First-principles data

cubic barium metatitanate in Pm-3m, under +1.5% shear between [001] and [110]; r2SCAN; computed band gap: 2.14 eV [expt.: unstrained BaTiO3 (Pm-3m): band gap 3.41 eV (thermal gap from high-temperature equilibrium conductivity (above 600 C), conductivity minimum vs PO2)]
CaCrRh2 in P4/mmm; WC; density of states within about 0.2 eV of the Fermi level: 0.822 states/eV per atom; mean Fermi velocity: 3.045 10⁵ m/s; spin polarisation near the Fermi level: 38.19 %; largest spin moment on one atom: 2.023 μB